Computed values

| Formula | Symmetry | Functional | Result |
|---|---|---|---|
| monoclinic Ni₃Cm₄O₉ | C2/m, #12 | r²SCAN | bulk modulus K 138 GPa |
| La2O2(CO3) | Cmcm | PBE | calculated bandgap 3.9 eV |